Simulation summary

crystal & system & method & remark & E_vac − EF [eV] \\
\hline
TaWS3Se & neutral V_W in a sheet, 36 atoms per supercell & r²SCAN+SOC & doubtful & 5.70 \\